{"compound": "YNiAuZn", "space_group": "No. 160", "system": "+2.25% biaxial strain in the (0001) plane, other dimensions held", "method": "DFT-PBEsol", "lowest Γ-point phonon frequency excluding acoustic modes (imaginary reported as negative) [cm⁻¹]": 83.06}
{"compound": "Pb4Ge3Sn", "space_group": "No. 156", "method": "DFT-HSE06", "lowest Γ-point phonon frequency excluding acoustic modes (imaginary reported as negative) [cm⁻¹]": 16.86}
{"compound": "YPd", "space_group": "Cmcm", "method": "DFT-r2SCAN", "lowest Γ-point phonon frequency excluding acoustic modes (imaginary reported as negative) [cm⁻¹]": 91.49}
{"compound": "Ir2CuNi", "space_group": "No. 119", "method": "PET-OMat-S (machine-learned potential)", "lowest Γ-point phonon frequency excluding acoustic modes (imaginary reported as negative) [cm⁻¹]": 128.0}